(101)-oriented α-cristobalite SiO2 with surface concentrations of 2.4 × 10¹⁴ OSi(CH3)3/cm² and 2.4 × 10¹⁴ OH/cm², C atom (in C2HF3O2; bonded to 3 F and C) of reacted CF3COOH (turned into C3H4F3O2 (with CH3 from the slab, on Si)), at a coverage of 0.61/nm²; HSE06 ΔSCF on r2SCAN+rVV10 geometries (remark: not checked against measurements; one of several forms of this termination; other products may be lower); C 1s binding energy shift relative to C bonded to 3 F and C in gas-phase CF3COOH: -2.04 eV